{"formula": "tetragonal Co₄Ni₅", "sg": "I4/mmm", "xc": "MACE-MPA-0 (machine-learned potential)", "cell volume per atom [Å3/atom]": 10.9}
{"formula": "cubic Ba₄OS₃", "sg": "P-43m", "xc": "HSE06 hybrid DFT", "enthalpy of mixing ΔH_mix from the F-43m end members BaO and BaS [meV/atom]": 32.07}